La2Pd3InSn4 (P-4m2), neutral indium self-interstitial, relative to the pure elements, supercell of 30 atoms; MS-B86bl (remark: doubtful: it includes the strain energy of another functional's geometry); formation energy: 3.36 eV
YZr2Cu9 (R-3m), neutral copper monovacancy (site 2 of 3), relative to the pure elements, supercell of 36 atoms; PBEsol; formation energy: 1.08 eV
Zr2PdGe2 (P4/mbm), neutral germanium antisite on the palladium site, relative to the pure elements, supercell of 30 atoms; r2SCAN; formation energy: 2.16 eV
Y6RuSb2 (P-62m), neutral yttrium monovacancy (12-fold site), relative to the pure elements, supercell of 27 atoms; r2SCAN+SOC (remark: doubtful: it includes the strain energy of another functional's geometry); formation energy: 2.04 eV
HfCo2NiSi5 (P3m1), neutral silicon monovacancy (site 4 of 5), relative to the pure elements, supercell of 36 atoms; MS0 (remark: doubtful: it includes the strain energy of another functional's geometry); formation energy: 2.58 eV
Ti4Zr2C5 (R-3m), neutral carbon monovacancy (5-fold site), relative to the pure elements, supercell of 33 atoms; r2SCAN+D3(BJ)-ATM; formation energy: 2.62 eV
CaPtGa (P-6m2), neutral boron at an interstitial site, relative to the pure elements, supercell of 36 atoms; optPBE-vdW (remark: doubtful: it includes the strain energy of another functional's geometry); formation energy: 1.04 eV
Y4Ag (I4/m), neutral silver self-interstitial, silver-rich, 25 atoms/cell; MS0 (remark: doubtful: it includes the strain energy of another functional's geometry); formation energy: 0.44 eV
In4Al3P7 (R3m), neutral In vacancy (site 4 of 4), 42-atom cell, from the pure elements; LDA (remark: doubtful: it includes the strain energy of another functional's geometry); formation energy: 4.20 eV
Ga2BiSbO8 (Cmmm), neutral gallium monovacancy, relative to the pure elements, supercell of 48 atoms; HSE06 (remark: doubtful: it includes the strain energy of another functional's geometry); formation energy: 11.41 eV
MgScNO (P4/mmm), neutral oxygen monovacancy, relative to the pure elements, supercell of 32 atoms; r2SCAN+rVV10 (remark: doubtful: it includes the strain energy of another functional's geometry); formation energy: 7.18 eV
NbMo5Pt2 (P-4m2), neutral niobium monovacancy, relative to the pure elements, supercell of 32 atoms; MACE-MPA-0 (machine-learned potential); formation energy: 2.94 eV
Li4ZnN2 (R-3m), neutral Li-on-Zn antisite, 28-atom cell, from the pure elements; PBEsol; formation energy: 1.30 eV
LaFe2Ga9 (P6/mmm), neutral gallium monovacancy (10-fold site), relative to the pure elements, supercell of 24 atoms; SevenNet-l3i5 (machine-learned potential); formation energy: 0.75 eV
GaAl3P3As (Cm), neutral Al vacancy (next to 1 As and 3 P), 32-atom cell, from the pure elements; PBEsol; formation energy: 4.83 eV
MnPd5Bi (P4/mmm), neutral manganese antisite on the palladium site (10-fold site), relative to the pure elements, supercell of 28 atoms; OFR2 (remark: doubtful: it includes the strain energy of another functional's geometry); formation energy: 0.50 eV
Sc5Pd4Ge6 (C2/m), neutral Pd vacancy, 30-atom cell, from the pure elements; MACE-MPA-0 (machine-learned potential); formation energy: 1.78 eV
BaAu2SiSe4 (I222), neutral silicon antisite on the gold site, relative to the pure elements, supercell of 32 atoms; WC (remark: doubtful: it includes the strain energy of another functional's geometry); formation energy: 1.39 eV
Nb2MoAlC2 (P3m1), neutral carbon monovacancy (site 4 of 4), relative to the pure elements, supercell of 48 atoms; PET-MAD-S 1.6 (machine-learned potential); formation energy: 0.50 eV
TiSi4C5 (Imm2), neutral carbon monovacancy (next to 2 Si and 2 Ti), relative to the pure elements, supercell of 50 atoms; r2SCAN; formation energy: 2.24 eV
Pd12Sn3Bi (P4/mmm), neutral bismuth antisite on the tin site (site 1 of 2), relative to the pure elements, supercell of 32 atoms; PBEsol; formation energy: 1.29 eV
Ba2MgAg3Zn4 (P-4m2), neutral silver antisite on the zinc site (site 2 of 3), relative to the pure elements, supercell of 30 atoms; PET-OMAD-S (machine-learned potential); formation energy: 0.10 eV
Sn3PtS6Se2 (P3m1), neutral S-on-Se antisite (next to 3 Pt), 36-atom cell, from the pure elements; LDA (remark: doubtful: it includes the strain energy of another functional's geometry); formation energy: -0.37 eV
LaIr2GeSi (I4mm), neutral iridium monovacancy, relative to the pure elements, supercell of 25 atoms; r2SCAN; formation energy: 1.75 eV
ordered Si0.5Ge0.25Sn0.25 (P-3m1), neutral silicon antisite on the tin site, relative to the pure elements, supercell of 32 atoms; PBEsol; formation energy: -0.16 eV
HgFeC4N4S4 (I-4), neutral carbon antisite on the nitrogen site, relative to the pure elements, supercell of 28 atoms; SevenNet-l3i5 (machine-learned potential); formation energy: 2.79 eV
LaZnF5 (C2/c), neutral Cu interstitial, 28-atom cell, from the pure elements; r2SCAN; formation energy: 3.21 eV
ordered Ga0.5Al0.5Sb (C222), neutral antimony monovacancy (site 1 of 2), relative to the pure elements, supercell of 24 atoms; HSE06 (remark: doubtful: it includes the strain energy of another functional's geometry); formation energy: 3.63 eV
Rh2NiAl (P4/mmm), neutral nickel antisite on the aluminum site, relative to the pure elements, supercell of 32 atoms; PET-OMat-S (machine-learned potential); formation energy: 2.84 eV
Sc3GaO6 (Cmc21), neutral O vacancy (site 3 of 4), 40-atom cell, from the pure elements; r2SCAN; formation energy: 6.64 eV
BaPt4In (F-43m), neutral barium monovacancy, relative to the pure elements, supercell of 24 atoms; rMS-RPBEl (remark: doubtful: it includes the strain energy of another functional's geometry); formation energy: 2.01 eV
AgCrTiS4 (P2/m), neutral titanium monovacancy, relative to the pure elements, supercell of 28 atoms; r2SCAN; formation energy: 6.39 eV